First-principles data

an isolated pair of neutral Mn and Rb atoms, lowest electronic state found, relative to the separate atoms | scalar-relativistic ωB97M-V (remark: not checked against measurements) | interaction potential at an internuclear distance of 0.6 Å: 868.7 eV | interaction potential at an internuclear distance of 0.7 Å: 515.1 eV | interaction potential at an internuclear distance of 0.8 Å: 308.4 eV | interaction potential at an internuclear distance of 0.9 Å: 187.1 eV | interaction potential at an internuclear distance of 1 Å: 119.4 eV | interaction potential at an internuclear distance of 1.1 Å: 76.97 eV
an isolated pair of neutral Sr and Lu atoms, lowest electronic state found, relative to the separate atoms | scalar-relativistic PBE0 (remark: not checked against measurements) | interaction potential at an internuclear distance of 1.4 Å: 44.03 eV | interaction potential at an internuclear distance of 1.5 Å: 30.50 eV | interaction potential at an internuclear distance of 1.6 Å: 21.27 eV | interaction potential at an internuclear distance of 1.8 Å: 10.70 eV | interaction potential at an internuclear distance of 2 Å: 5.610 eV | interaction potential at an internuclear distance of 2.2 Å: 3.001 eV
an isolated pair of neutral He and Cu atoms, lowest electronic state found, relative to the separate atoms | scalar-relativistic Hartree-Fock (remark: not checked against measurements) | interaction potential at an internuclear distance of 1.2 Å: 4.097 eV | interaction potential at an internuclear distance of 1.3 Å: 2.828 eV | interaction potential at an internuclear distance of 1.4 Å: 2.054 eV | interaction potential at an internuclear distance of 1.5 Å: 1.569 eV | interaction potential at an internuclear distance of 1.6 Å: 1.252 eV | interaction potential at an internuclear distance of 1.8 Å: 0.878 eV
two-atom system of uncharged Sc and Se in free space, zero of energy at infinitely separated atoms, lowest electronic state obtained | scalar-relativistic CCSD(T) (remark: not checked against measurements) | interaction potential at an internuclear distance of 0.6 Å: 704.8 eV | interaction potential at an internuclear distance of 0.7 Å: 431.8 eV | interaction potential at an internuclear distance of 0.8 Å: 278.0 eV | interaction potential at an internuclear distance of 0.9 Å: 181.4 eV | interaction potential at an internuclear distance of 1 Å: 117.6 eV | interaction potential at an internuclear distance of 1.1 Å: 76.28 eV
two-atom system of uncharged Mo and Ba in free space, zero of energy at infinitely separated atoms, lowest electronic state obtained | scalar-relativistic CCSD(T) (remark: not checked against measurements) | interaction potential at an internuclear distance of 0.35 Å: 8806.4 eV | interaction potential at an internuclear distance of 0.4 Å: 6072.5 eV | interaction potential at an internuclear distance of 0.45 Å: 4379.6 eV | interaction potential at an internuclear distance of 0.5 Å: 3252.2 eV | interaction potential at an internuclear distance of 0.6 Å: 1857.2 eV | interaction potential at an internuclear distance of 0.7 Å: 1076.5 eV
two-atom system of uncharged Fe and Bi in free space, zero of energy at infinitely separated atoms, lowest electronic state obtained | scalar-relativistic ωB97M-V (remark: not checked against measurements) | interaction potential at an internuclear distance of 0.8 Å: 489.1 eV | interaction potential at an internuclear distance of 0.9 Å: 306.2 eV
two-atom system of uncharged Ca and La in free space, zero of energy at infinitely separated atoms, lowest electronic state obtained | scalar-relativistic LDA (remark: not checked against measurements) | interaction potential at an internuclear distance of 0.6 Å: 1030.7 eV | interaction potential at an internuclear distance of 0.7 Å: 610.5 eV | interaction potential at an internuclear distance of 0.8 Å: 386.7 eV | interaction potential at an internuclear distance of 0.9 Å: 256.7 eV | interaction potential at an internuclear distance of 1 Å: 172.3 eV | interaction potential at an internuclear distance of 1.1 Å: 114.1 eV
an isolated pair of neutral S and Se atoms, lowest electronic state found, relative to the separate atoms | scalar-relativistic MP2 (remark: not checked against measurements) | interaction potential at an internuclear distance of 1.5 Å: 5.446 eV | interaction potential at an internuclear distance of 1.6 Å: 1.147 eV | interaction potential at an internuclear distance of 1.8 Å: -2.930 eV | interaction potential at an internuclear distance of 2 Å: -3.919 eV